{"compound": "RbMgCrBr6", "space_group": "P312", "method": "DFT-HSE06", "remark": "doubtful: two programs disagree under PBEsol", "mean electron mass [m_e]": 6.12}
{"compound": "Bi3SbSe3", "space_group": "P21/m, #11", "method": "DFT-r2SCAN", "mean electron mass [m_e]": 0.13}